PBEsol gives SnGeSe2 in Cm a mean Se-site bond distance (CN = 6) of 2.886 Å. PBE gives monoclinic AuSbSe<sub>2</sub> in C2/m a mean Se-site bond distance (CN = 6) of 2.884 Å.